At the HSE level, GaAgZr2 in #123 shows a bulk modulus of 112 GPa.
At the GGA-PBEsol level, InSc4B2S in #187 shows a bulk modulus of 86 GPa.
According to MACE-MPA-0 (machine-learned potential), ZnLaSi3 in #119 has a bulk modulus of 76 GPa.
At the GGA-PBEsol level, Al3InN2P2 in #8 shows a bulk modulus of 104 GPa.
At the PET-OMAD-S (machine-learned potential) level, rock-salt BaO in Fm-3m shows a bulk modulus of 73 GPa. In the lab, BaO (Fm-3m) shows a bulk modulus of 69 GPa (NaCl type, mean cation polyhedral modulus, equals crystal's by symmetry).
At the GGA-PBEsol level, TlHg2LiSeS3 in #8 shows a bulk modulus of 43 GPa.
According to PET-OMat-S (machine-learned potential), TiCo2Al3 in P4/mmm has a bulk modulus of 143 GPa.
At the GGA-PBEsol level, PbIn2CaI5Br in #1 shows a bulk modulus of 18 GPa.
According to SevenNet-l3i5 (machine-learned potential), Ir2TaTi5 in #115 has a bulk modulus of 197 GPa.
At the PET-MAD-S 1.6 (machine-learned potential) level, Cd4S2SeTe in #82 shows a bulk modulus of 50 GPa.
According to PET-OMat-S (machine-learned potential), Co4GaAl2Sn in Pmmm has a bulk modulus of 156 GPa.
At the HSE level, HfPt2Ag in I4/mmm shows a bulk modulus of 202 GPa.
According to GGA-PBEsol, ScRbGeBr3Cl3 in #1 has a bulk modulus of 14 GPa.
According to Stillinger-Weber (force field), ZnCd2SeTeS in #9 has a bulk modulus of 58 GPa.
According to PET-OMat-S (machine-learned potential), InSc2Y2N5 in #160 has a bulk modulus of 167 GPa.
At the PET-OMat-S (machine-learned potential) level, InAl2Y6Cd3 in #71 shows a bulk modulus of 58 GPa.